DFT results

Task: estimate the DFT (r2SCAN) result for AlB2-type CaSi2.
Answer: mean net atomic charge of Ca from Bader analysis 1.35 e and mean net atomic charge of Si from Bader analysis -0.67 e

Q: What does r²SCAN+rVV10 give for potassium thallium zirconium bromide (KTlZrBr6) in No. 163?
A: The Br 4p orbital occupancy per atom is 5.4 and the occupied Br 4p band centre relative to the VBM is -1.52 eV.

Q: What does DFT (r2SCAN) give for magnesium scandium niobium nitride (MgScNb2N4) in No. 10?
A: The mean Bader atomic volume of magnesium is 4.6 Å^3, the mean Bader atomic volume of scandium is 8.5 Å^3, the mean Bader atomic volume of niobium is 10.8 Å^3 and the mean Bader atomic volume of nitrogen is 12.7 Å^3.

Task: estimate the r²SCAN+rVV10 result for lithium protactinium zirconium selenide (LiPaZrSe4) in No. 74.
Answer: maximum ρλ over the transport axes 144 ×10⁻¹⁶ Ω m² and spin polarization P of the electric current 75 %